Zr5P2S4 (R-3m), C substituting for P, 1 in 6 by LDA (remark: doubtful: it includes the strain energy of another functional's geometry) → substitutional energy 1.35 eV